Computed values

Formula, Space group, Functional, Remark, Result
Cd2HgZn2Se5, "R3m, no. 160", DFT-r2SCAN, -, hole mass (harmonic mean over directions) 0.231 m_e
Mo2PtNi, "Pmmm, no. 47", PET-OMAD-S (machine-learned potential), without LO-TO splitting, highest zone-center phonon 229 cm⁻¹